TlSnCl5 [C2/m, no. 12], Ga dopant on a Sn site (GaSn) / r2SCAN+rVV10 / full width at half maximum (FWHM) of the emission band at room temperature: 0.73 eV / defect electron-phonon coupling strength (Huang-Rhys S): 65.0
PbThI6 [P-31c, no. 163], Tl dopant on a Pb site (TlPb) / r2SCAN+rVV10 / full width at half maximum (FWHM) of the emission band at room temperature: 0.37 eV / defect electron-phonon coupling strength (Huang-Rhys S): 38.3
ThSnI6 [P-31c, no. 163], In dopant on a Sn site (InSn) / r2SCAN+rVV10 / full width at half maximum (FWHM) of the emission band at room temperature: 0.41 eV / defect electron-phonon coupling strength (Huang-Rhys S): 51.1
Li2HfI6 [R-3, no. 148], Te dopant on an I site (TeI) / r2SCAN+rVV10 / full width at half maximum (FWHM) of the emission band at room temperature: 0.45 eV / defect electron-phonon coupling strength (Huang-Rhys S): 37.0
NaYS2 [R-3m], P on S's site / DFT (r2SCAN) / full width at half maximum (FWHM) of the emission band at room temperature: 0.40 eV / defect electron-phonon coupling strength (Huang-Rhys S): 17.8
TlSnBr3 [Cmcm, no. 63], In dopant on a Sn site (InSn) / r2SCAN+rVV10 / full width at half maximum (FWHM) of the emission band at room temperature: 0.51 eV / defect electron-phonon coupling strength (Huang-Rhys S): 65.1
RbScS2 [R-3m, no. 166], P dopant on a S site (PS) / r2SCAN+rVV10 / full width at half maximum (FWHM) of the emission band at room temperature: 0.40 eV / defect electron-phonon coupling strength (Huang-Rhys S): 15.3
YAcS3 [Pnma, no. 62], P dopant on a S site (PS) / r2SCAN+rVV10 / full width at half maximum (FWHM) of the emission band at room temperature: 0.62 eV / defect electron-phonon coupling strength (Huang-Rhys S): 53.1
Li2HfBr6 [R-3, no. 148], Se dopant on a Br site (SeBr) / r2SCAN+rVV10 / full width at half maximum (FWHM) of the emission band at room temperature: 0.54 eV / defect electron-phonon coupling strength (Huang-Rhys S): 39.0